Simulation summary

At the PET-OMAD-S (machine-learned potential) level, RbI$_{2}$ (space group I4/mmm) (remark: without LO-TO splitting) shows a maximum zone-center phonon frequency (no LO-TO splitting) of 164 cm-1.

According to HISS, L12 TaIr3 (space group Pm-3m) (at 4 GPa) (remark: without LO-TO splitting) has a maximum zone-center phonon frequency (no LO-TO splitting) of 204 cm-1.

At the BEEF-vdW level, Ag2ZnGeTe4 (space group I-4) (remark: without LO-TO splitting) shows a maximum zone-center phonon frequency (no LO-TO splitting) of 199 cm-1.

According to r2SCAN, AgSbSe$_{3}$ (space group Cmcm) (remark: without LO-TO splitting) has a maximum zone-center phonon frequency (no LO-TO splitting) of 254 cm-1.